Task: estimate the GGA-PBEsol result for Co6NiPd (space group Pmm2) (1 + 1 superlattice).
Answer: mean distance from Ni to its 12 nearest neighbours 2.469 Å

Task: estimate the GGA-PBEsol result for Co4NiPtCu2 (space group P2/m, No. 10) (1 + 1 superlattice).
Answer: mean distance from Ni to its 12 nearest neighbours 2.492 Å and mean distance from Pt to its 12 nearest neighbours 2.558 Å